formula	functional	remark	result
tetragonal CuInSe$_2$ (110)/monoclinic As$_2$Te$_3$ (201) heterointerface	r2SCAN+rVV10 with HSE06 band edges	-	valence offset (film less substrate) 0.0676 eV; conduction offset (film less substrate) 0.144 eV
K$_{0.5}$Na$_{0.5}$Ta$_{0.25}$Nb$_{0.75}$O$_3$/LaAl$_{0.5}$Sc$_{0.5}$O$_3$ heterojunction (substrate: BaTiO$_3$(001))	a dielectric-dependent hybrid + SOC	-	hole barrier from the first layer into the second 0.106 eV; theoretical first layer's gap 3.08 eV; theoretical second layer's gap 6.23 eV
GaAs$_{0.875}$P$_{0.125}$/In$_{0.125}$Ga$_{0.875}$P heterojunction (substrate: In$_{0.375}$Ga$_{0.625}$P(110))	HSE06 + SOC	-	electron barrier from the first layer into the second 0.131 eV; hole barrier from the first layer into the second 0.385 eV; theoretical first layer's gap 1.49 eV; theoretical second layer's gap 2.01 eV
orthorhombic Al$_4$CO$_4$ (010) deposited on tetragonal Cu$_2$CdGeSe$_4$ (001)	r2SCAN+rVV10	-	work of separation 0.463 J/m²; shortest distance across 1.95 Å; interface dipole -0.454 eV
Pm-3m Ti3AlN(111) on Pnma SrZnO2(001)	r2SCAN+rVV10	-	shortest distance across 1.84 Å; interface dipole 1.45 eV
orthorhombic Si$_2$N$_2$O (110) deposited on hexagonal BeO (0001)A, fit 2	r2SCAN+rVV10	-	work of separation 2.40 J/m²; shortest distance across 1.63 Å; interface dipole 3.47 eV
hexagonal CaAgP (10-10)/cubic InP (111)A heterointerface, fit 2	r2SCAN+rVV10 with HSE06 band edges	-	valence offset (film less substrate) 1.11 eV; conduction offset (film less substrate) -0.127 eV
hexagonal K$_3$As (0001)/cubic SrTiO$_3$ (110) heterointerface	r2SCAN+rVV10 with HSE06 band edges	-	valence offset (film less substrate) 3.05 eV; conduction offset (film less substrate) 0.439 eV
face-centered cubic Rh (100) on top of tetragonal BaZrN$_2$ (001)	r2SCAN+rVV10 with HSE06 band edges	this method failed a lab check: a barrier's change between two metals on one substrate	electron barrier 0.906 eV; hole barrier 1.08 eV
Pm-3m SrTiO3(100) on I-42d ZnSnP2(110), fit 4	r2SCAN+rVV10 with HSE06 band edges	-	valence offset (film less substrate) -1.09 eV; conduction offset (film less substrate) 0.529 eV
monoclinic BiVO$_4$ (010)/rhombohedral GeSb$_2$Te$_4$ (0001) heterointerface	r2SCAN+rVV10 with HSE06 band edges	-	valence offset (film less substrate) -2.88 eV; conduction offset (film less substrate) 0.0345 eV
SnO/GaSe heterobilayer	r2SCAN+rVV10 with HSE06 band edges	-	electron barrier from the lower sheet into the upper 1.21 eV
rock-salt ThGe (100) on top of tetragonal CdZnTe$_2$ (100) [zincblende (110)]	r2SCAN+rVV10 with HSE06 band edges	this method failed a lab check: a barrier's change between two metals on one substrate	electron barrier 0.830 eV; hole barrier 0.699 eV
monoclinic XeF$_4$ (10-2)/orthorhombic LaScO$_3$ (100) heterointerface	r2SCAN+rVV10 with HSE06 band edges	-	valence offset (film less substrate) -1.20 eV; conduction offset (film less substrate) -2.39 eV
GaAs/Zn$_{0.6875}$Cd$_{0.3125}$S heterojunction (substrate: GaAs(110))	HSE06 + SOC	this method failed a lab check: barrier for electrons	electron barrier from the first layer into the second -0.186 eV
single-layer SnS contacted by VTe$_2$	r2SCAN+rVV10	-	unrelaxed work of separation 0.343 J/m²; spacing 3.37 Å; work function of the contact 4.82 eV; change of vacuum level on adding the sheet -0.151 eV
cubic AlP (110) deposited on orthorhombic ScAlN$_2$ (010) [wurtzite (10-10)], fit 2	r2SCAN+rVV10	-	work of separation 1.41 J/m²; shortest distance across 1.78 Å; interface dipole 3.28 eV
tetragonal MoO$_2$ (101) deposited on rhombohedral Bi$_2$Te$_2$S (0001)	r2SCAN+rVV10	this method failed a lab check: work of separation	work of separation 0.606 J/m²
Im-3m Na(100) on Fm-3m ZrC(100)	r2SCAN+rVV10	-	work of separation 0.897 J/m²; shortest distance across 2.51 Å; contact potential -1.44 eV
tetragonal SrNb$_4$O$_6$ (001) deposited on monoclinic MoO$_2$ (010)	r2SCAN+rVV10	-	work of separation 1.71 J/m²; shortest distance across 2.34 Å; contact potential -3.91 eV
orthorhombic Si$_2$CN$_4$ (100) deposited on rock-salt PbPo (100)	r2SCAN+rVV10	-	work of separation 0.530 J/m²; shortest distance across 2.32 Å; interface dipole 0.976 eV
Pmmn Cu3Al(001) on P63/mmc WSe2(0001)	r2SCAN+rVV10	-	shortest distance across 2.54 Å; interface dipole 0.458 eV
cubic barium titanium oxide	TASK	-	theoretical excess of the least direct gap over the band gap in TASK 0.11 eV
tetragonal MoSi$_2$ (001) deposited on orthorhombic CaSO$_4$ (010)	r2SCAN+rVV10	-	shortest distance across 1.89 Å; interface dipole 1.10 eV
Cmc21 Ge2ON2(110) on R-3c Al2O3(11-23), fit 2	r2SCAN+rVV10 with HSE06 band edges	-	valence offset (film less substrate) 0.822 eV; conduction offset (film less substrate) -2.92 eV
I-42d CuInSe2(110) on F-43m GaAs(110)	r2SCAN+rVV10	-	work of separation 1.35 J/m²; shortest distance across 2.33 Å; interface dipole 0.0986 eV
fluorite-structured SrF$_2$ (111) covered by Rh (111)	r2SCAN+rVV10	-	spacing 2.38 Å
PtTeSe on HfSeS	r2SCAN+rVV10 with HSE06 band edges	-	electron barrier from the lower sheet into the upper 0.193 eV
In$_{0.3125}$Ga$_{0.6875}$As$_{0.875}$P$_{0.125}$/InP heterojunction (substrate: InAs$_{0.375}$P$_{0.625}$(001))	HSE06 + SOC	-	electron barrier from the first layer into the second 0.274 eV; hole barrier from the first layer into the second 0.483 eV; theoretical first layer's gap 0.492 eV; theoretical second layer's gap 1.25 eV
hexagonal BeO (11-20)/cubic Ag$_2$O (110) heterointerface	r2SCAN+rVV10 with HSE06 band edges	-	valence offset (film less substrate) -2.70 eV; conduction offset (film less substrate) 5.87 eV
orthorhombic WTe$_2$ (001) deposited on face-centered cubic Ag (111)	r2SCAN+rVV10	-	work of separation 0.844 J/m²; shortest distance across 2.70 Å; contact potential 0.225 eV
B3 BeTe (110)/tetragonal BaTiO$_3$ (110) heterointerface, fit 3	r2SCAN+rVV10 with HSE06 band edges	-	valence offset (film less substrate) 3.05 eV; conduction offset (film less substrate) 2.15 eV